DFT results

formula  symmetry  case  method  result
Bi3SbSeTe5  Pm, No. 6  (001)-plane biaxial strain: +0.5%  HSE06+D3  computed direct band gap 0.552 eV; E_strain 0.348 meV per atom; average in-plane stress (tensile positive) 0.353 GPa
IrTl2PO8  Cmmm  -  DFT-PBEsol  magnetic moment per atom 0.1 μB/atom